Simulation summary

Task: estimate the PBE result for Ca3 Co3 Pb1 Sn2 (Imm2).
Answer: lattice constant a 4.621 Å, lattice constant b 22.90 Å and unit-cell edge length c 7.352 Å

Task: estimate the HSE06+D3 result for C8H2F4O4 (C2/m) (at 4.5 GPa).
Answer: lattice constant a 8.117 Å, lattice constant b 9.400 Å, unit-cell edge length c 4.645 Å, density 2.231 g/cm³ and ⟨d_NN⟩ 1.238 Å

Task: estimate the r²SCAN result for Co1 Cu1 Sn3 (P6₃mc).
Answer: lattice constant a 4.198 Å, unit-cell edge length c 12.65 Å, density 8.228 g/cm³ and ⟨d_NN⟩ 2.593 Å

Q: What does HSE06 give for Mg2Zn3SSe4 (R3m)?
A: The lattice constant a is 4.050 Å, the unit-cell edge length c is 49.96 Å, the density is 4.161 g/cm³ and the ⟨d_NN⟩ is 2.458 Å.